DFT results

According to r2SCAN+rVV10 on r2SCAN geometries, the recoil ejection of Mo from the surface of pristine Mo(110) after an uptake of 3.6 S atoms nm⁻² (outward kick perpendicular to the surface on the Mo atom (10 Mo-Mo plus 1 Mo-S surface bonds, 1.68 Å below the top atom), 0.84 nm² supercell at 0 K) (remark: the same calculation in r2SCAN missed its lab check on differences between elements' cohesive energies) has a ΔE for removal of neutral Mo to infinity (all atoms frozen) of 7.84 eV. According to DFT-r2SCAN, the recoil ejection of CuS from the surface of pristine Cu(111) after an uptake of 1.5 S atoms nm⁻² (kick along the outward normal to the group CuS as a whole with ligands that it shared with its neighbours, which has 9 Cu-Cu and 2 S-Cu bonds to the surface and whose Cu lies 1.60 Å below the highest atom, 0.66 nm² cell at 0 K) (remark: this method missed its lab check on differences between elements' cohesive energies) has a frozen-geometry removal energy E_rem of neutral CuS of 6.23 eV. At the DFT-r2SCAN level, the recoil ejection of S from the surface of reconstructed clean monoclinic HfO2(001) after replacing O with S at a density of 11.4 per nm² (S bonded to 6 Hf atoms of the slab and 1.84 Å lower than the highest atom, initial velocity along the outward normal, 1.06 nm² supercell, T = 0 K) (remark: not checked against measurements) shows a ΔE for removal of neutral S to infinity (all atoms frozen) of 6.62 eV. At the PBEsol on r2SCAN geometries level, the recoil ejection of NH3 from the surface of rearranged form of amorphous Si3N4 with NH2 and NH, then modified (added HF: 5.2 per nm²) (kick along the outward normal to the group NH3 as a whole, which has no covalent bonds to the surface and whose N lies 2.21 Å below the highest atom, 1.16 nm² cell at 0 K) (remark: not checked against measurements; a learned potential made the glass) shows a frozen-geometry removal energy E_rem of neutral NH3 of 0.49 eV. At the PBEsol on r2SCAN geometries level, the recoil ejection of H from the surface of Si(111) surface capped with one H per outermost atom and then modified by adding HCl at an areal density of 5.2 nm⁻² (H bonded to 1 surface Si atom and 2.27 Å lower than the highest atom, initial velocity along the outward normal, 1.15 nm² supercell, T = 0 K) (remark: the same calculation in r2SCAN missed its lab check on differences between elements' cohesive energies) shows a ΔE for removal of neutral H to infinity (all atoms frozen) of 3.73 eV. According to r2SCAN+rVV10 on r2SCAN geometries, the recoil ejection of TiO from the surface of bare TiN(100) modified by O replacing N (5.6 per square nanometre) (outward-normal kick to the whole TiO group incl. shared ligands, 3 Ti-N, 1 Ti-O and 4 O-Ti bonds to the surface, Ti 0.27 Å below the highest atom, 0.71 nm² cell, 0 K) (remark: not checked against measurements) has a frozen-geometry removal energy E_rem of neutral TiO of 12.13 eV. According to RPBE on r2SCAN geometries, the recoil ejection of F from the surface of AlN(0001), with NH2 on three in four of the top Al atoms and NH3 on the rest, then modified (NH2 replaced by F: 1.0 per nm²) (kick along the outward normal to the F atom, which has 1 F-Al bond to the surface and lies 0.80 Å below the highest atom, 1.00 nm² cell at 0 K) (remark: not checked against measurements) has a ΔE for removal of neutral F to infinity (all atoms frozen) of 6.88 eV. According to PBEsol on r2SCAN geometries, the recoil ejection of AlBr from the surface of pristine Al(110) after an uptake of 1.1 Br atoms nm⁻² (0.90 nm² cell, 0 K, initial velocity along the outward normal given to the whole AlBr unit, which is anchored by 7 Al-Al bonds and whose Al sits 2.32 Å below the top atom) (remark: the same calculation in r2SCAN missed its lab check on differences between elements' cohesive energies) has a frozen-geometry removal energy E_rem of neutral AlBr of 2.54 eV.